Calculated properties

With r2SCAN+U+rVV10, we obtain for monoclinic H2MnO3 (space group Cc, #9) a maximum local magnetic moment of 2.45 μ_B, a net magnetization of 0.00 T and a min(E_non-FM) − E_FM of -9 meV per magnetic atom.
Experiment gives Cr2MgO4 (Fd-3m) a refractive index of 2.08 (at 589 nm). Calculations on spinel Cr2MgO4 (gap: HSE06, wavelength: 589, thickness: 500) with r2SCAN+U with independent particles and HSE06's gap, at long wavelengths yield an index of refraction n(λ → ∞) at the independent-particle level of 1.98 and a zero-frequency birefringence at the independent-particle level of 0.002.
With r²SCAN, we obtain for AcPt2Al3 (space group C2/m) a magnetization M of 0.00 Bohr magnetons per atom.
Calculations on hexagonal B2IrRe (space group P-6m2, #187) with r²SCAN yield a bulk modulus of 349 GPa.